First-principles data

cubic CdHgNa₆ [Fm3̄m]; r²SCAN; magnetic moment per atom: 0.0 μB per atom